First-principles data

Task: estimate the DFT (r2SCAN) result for TeO2 [Fdd2] (remark: doubtful: two programs disagree under PBEsol).
Answer: unit-cell edge length a 8.206 Å